DFT results

When Ag<sub>2</sub>Cu<sub>3</sub>NiSn<sub>2</sub> [Pm, #6] (-2.4% biaxial strain in the (001) plane) is calculated with PET-OMat-S (machine-learned potential), the energy relative to the unstrained cell is 3.777 meV/atom and the mean in-plane stress, positive in tension is -1.516 GPa.

We ran DFT (PBEsol) on Y<sub>2</sub>Sc<sub>3</sub>In<sub>2</sub>N<sub>7</sub> [R3m, #160] (+1% biaxial strain in the (0001) plane) and found that its energy relative to the unstrained cell is 3.132 meV/atom, its mean in-plane stress, positive in tension is 4.061 GPa and its hole mass (harmonic mean over directions) is 0.643 m_e.

When Mg<sub>2</sub>ZnO<sub>3</sub> [P-3m1, #164] (-1% uniaxial strain along [0001]) is calculated with rigid-ion Morse (force field), the energy relative to the unstrained cell is 0.804 meV/atom and the uniaxial stress, positive in tension is -2.735 GPa.

When Zn4GeSiO8 [I-4] (+2% uniaxial strain along [110], other dimensions held) is calculated with rigid-ion Morse (force field), the energy relative to the unstrained cell is 2.659 meV/atom and the uniaxial stress, positive in tension is 3.621 GPa.

We ran PBE+D3 on Rb<sub>2</sub>PbO<sub>3</sub> [Cmcm, #63] (+1.6% uniaxial strain along [100]) and found that its energy relative to the unstrained cell is 0.933 meV/atom and its uniaxial stress, positive in tension is 0.835 GPa.

We ran PET-OMAD-S (machine-learned potential) on hexagonal BaTiO<sub>3</sub> [P6<sub>3</sub>/mmc, #194] (+2.25% shear strain between [0001] and [1-100]) and found that its energy relative to the unstrained cell is 1.355 meV/atom and its shear stress is 1.483 GPa.

When SnPbSeTe [P4/mmm, #123] (-1.5% uniaxial strain along [001]) is calculated with r2SCAN meta-GGA, the energy relative to the unstrained cell is 2.954 meV/atom and the uniaxial stress, positive in tension is -2.035 GPa.

When MoRu<sub>11</sub> [R32, #155] (+1% uniaxial strain along [1-100], other dimensions held) is calculated with GFN1-xTB (tight binding), the energy relative to the unstrained cell is 1.714 meV/atom and the uniaxial stress, positive in tension is 3.405 GPa.